diamond-cubic Ge (Fd-3m), complex of a S substitutional and a P substitutional, at the measured lattice, charge +1, C3v symmetry / hybrid DFT (HSE06) / ⟨d(P–Ge)⟩ (defect P, 3 neighbors, 64-site cell, 1 k-point): 2.342 angstrom / ⟨d(S–Ge)⟩ (defect S, 3 neighbors, 64-site cell, 1 k-point): 2.375 angstrom